DFT results

| compound | space group | method | enthalpy of formation [eV atom⁻¹] |
|---|---|---|---|
| C15 TaCo₂ | Fd-3m, no. 227 | mBEEF | -0.2 |